Simulation summary

An As_Si center (site 1 of 2) in MgRh₂Zn₃Si₂ (P3m1) (1 of 8 replaced) was studied in PET-OMat-S (machine-learned potential), where its energy of substitution equals 0.6 eV.